First-principles data

[DFT-HSE06] monoclinic HfO2, Mg_Hf-Ti_Hf (remark: Mg_Hf–Ti_Hf(-4) may not be converged): pair binding energy (> 0 is attractive) for Mg_Hf (q = -2) + Ti_Hf (q = -2) ⇌ (Mg_Hf-Ti_Hf) (q = -4) = -0.69 eV